DFT-PBEsol run on Fe3Ni4Al in C2/m, Cu substituting for Al, 1 in 4 finished: ΔE_sub = 1.31 eV
DFT (r2SCAN) run on orthorhombic Ge1 Si7 in Pmma, No. 51, Ga dopant on a Si site (site 4 of 5), 1 in 28 finished: cell parameter a = 3.873 Å, b = 7.696 Å, lattice constant c = 11.01 Å, doped-site bond distance d_avg, averaged over the 4 nearest neighbours = 2.403 Å, relative change in volume per atom = 0.469 %
PET-OMAD-S (machine-learned potential) run on orthorhombic Al1 As1 In1 P1 in P2221, No. 17 finished: bulk elastic modulus = 66 GPa
DFT (r2SCAN) run on orthorhombic Cu3 Pd13 in Amm2, No. 38, Ni dopant on a Pd site (site 3 of 7), 1 in 26 finished: density of states within about 0.4 eV of the Fermi energy = 1.208 states/eV per atom, spin polarization near the Fermi level = -20.40 %, net spin magnetic moment per cell = 6.021 μ_B, max. atomic spin moment ms = 1.159 μ_B